Computed values

formula & symmetry & case & functional & remark & result \\
\hline
Zr3Fe2Cu & - & (110)-oriented film, about 9 Å thick & DFT-PBEsol & - & density of states within about 0.2 eV of the Fermi energy 0.856 states/eV per atom \\
GaAlBAs3 & Imm2, #44 & (1 0 0) facet, 5.6 Å film & DFT-r2SCAN & doubtful & vacuum work function 5.13 eV \\
ordered Mg0.2Cd0.4Zn0.4Se & R3m, #160 & V_Se⁰ defect (next to 1 Cd and 3 Mg), 40-atom cell, from the pure elements & SCAN+rVV10 & doubtful: it includes the strain energy of another functional's geometry & E_form 3.76 eV \\
LiLuNiGe & F-43m, #216 & (1 1 0) facet, 4.3 Å film & PBEsol+DMFT & - & maximum dynamically screened moment of a d shell in the paramagnetic state 0.000 μB; max. instantaneous d moment 0.977 μB; m*/m_band 1.058 \\
nickel bismuthide (NiBi) & Cmcm, #63 & - & DFT-r2SCAN & - & mean atomic volume 18.7 Å3/atom \\
β-CoGa & - & W_Ga defect, 1 in 16 & DFT-r2SCAN & - & unit-cell parameter a 2.865 Å; ⟨dNN⟩ (dopant site, 8-fold coordination) 2.468 Å; change in cell volume per atom 2.236 % \\
WRuCu2Al6 & Amm2, #38 & Ru_Al⁰ defect (site 3 of 6), 30-atom cell & DFT-r2SCAN & - & density of states within about 0.4 eV of the Fermi energy 0.399 states/eV per atom \\
W2Ga2Al7 & - & (010)-oriented film, about 12 Å thick (on the ordered crystal's own axes), with Cd for the outermost Ga & LDA (VWN) & - & density of states within about 0.2 eV of the Fermi energy 0.506 states/eV per atom \\
Pt6In8Si & R-3, #148 & - & DFT-r2SCAN & - & bulk modulus B0 129 GPa \\
Sr2Sb2Te & - & (101)-oriented film, about 12 Å thick (on the ordered crystal's own axes) & DFT (LDA) & - & density of states within about 0.2 eV of the Fermi energy 0.121 states/eV per atom \\
Co2PtNi2Al5 & P4/mmm, #123 & (1 1 0) facet, 8.0 Å film & DFT-r2SCAN & - & vacuum work function 4.94 eV \\
ZrSn3S7Se & P3m1, #156 & Li_i⁰ defect, 36-atom cell, from the pure elements & r2SCAN-L & doubtful: it includes the strain energy of another functional's geometry & E_form -1.45 eV \\
Ti2HfIr2CoAl2 & P-4m2, #115 & - & DFT-r2SCAN & - & mean atomic volume 14.8 Å3/atom \\
Pd2Ni & C2/m, #12 & (1 0 0) facet, 9.8 Å film & DFT-HSE06 & - & vacuum work function 4.53 eV \\
WCo4NiSi9 & R3m, #160 & V_Si⁰ defect (site 5 of 9), 45-atom cell & DFT-HSE06 & - & density of states within about 0.4 eV of the Fermi energy 0.216 states/eV per atom \\
Mg2MnO3 & C2/m, #12 & - & AM05 & - & calculated largest energy gap near the Fermi level 1.195 eV; calculated energy gap between occupied and unoccupied states 1.195 eV \\